First-principles data

We ran r²SCAN+rVV10 on CaAl2Se4 in Cccm, No. 66 and found that its Ca phonon band center is 128 1/cm, its Al phonon band center is 315 1/cm and its Se phonon band center is 144 1/cm.

We ran r2SCAN meta-GGA on CuTaS3 in Pnma and found that its Cu phonon band center is 153 1/cm, its Ta phonon band center is 129 1/cm and its S phonon band center is 280 1/cm.

We ran r2SCAN meta-GGA on Cu2BeGeSe4 in I-42m, No. 121 and found that its Cu phonon band center is 129 1/cm, its Be phonon band center is 417 1/cm, its Ge phonon band center is 188 1/cm and its Se phonon band center is 161 1/cm.

When Li3Nd3W2O12 in Ia-3d, No. 230 is calculated with r2SCAN meta-GGA, the Li phonon band center is 462 1/cm, the Nd phonon band center is 139 1/cm, the W phonon band center is 182 1/cm and the O phonon band center is 442 1/cm.

We ran r2SCAN meta-GGA on FeCoAs in P-62m, No. 189 and found that its Fe phonon band center is 162 1/cm, its Co phonon band center is 208 1/cm and its As phonon band center is 203 1/cm.

When CuSbS3 in R-3, No. 148 is calculated with r²SCAN+rVV10, the average phonon frequency ⟨ω⟩ is 211 1/cm, the Debye temperature from the mean phonon frequency is 405 K, the widest gap in the phonon density of states is 58 1/cm, the zero-point energy (ZPE) is 39.3 meV per atom and the heat capacity per unit mass at constant volume and 298 K is 0.401 kJ/(kg K).

When Cu2HgGeTeS3 in Cm is calculated with r2SCAN meta-GGA, the Cu phonon band center is 111 1/cm, the Hg phonon band center is 57 1/cm, the Ge phonon band center is 191 1/cm, the Te phonon band center is 123 1/cm and the S phonon band center is 250 1/cm.

When SrTeS3 in Pna21 is calculated with r²SCAN+rVV10, the Sr phonon band center is 96 1/cm, the Te phonon band center is 132 1/cm and the S phonon band center is 200 1/cm.